First-principles data

Formula; System; Method; Remark; Result
α-cristobalite SiO2(101) with 4.9 single silanols per nm²; "etch step (*O)2(*S)SiF + HF(g) → (*O)2SiF2 + *SH (HF breaking the Si-S back bond; S in place of one of the site's O neighbours), 1.63 nm² cell"; r2SCAN+rVV10; -; "highest occupied orbital energy of the initial slab on the absolute vacuum scale -7.26 eV; vacuum-referenced lowest unoccupied eigenvalue of the slab prior to the step -1.59 eV; outward dipole moment of the cell at the TS relative to the unreacted surface 0.02 e Å"
initially clean Si(100)-p(2×2) with buckled dimers after adsorption of 0.8 HF molecules per nm²; 1.18 nm² supercell; HSE06//r2SCAN+rVV10; r2SCAN+rVV10 missed its lab check on level shifts; "highest occupied state of the slab relative to the vacuum level -5.64 eV; E_LUMO − E_vac of the slab -4.72 eV"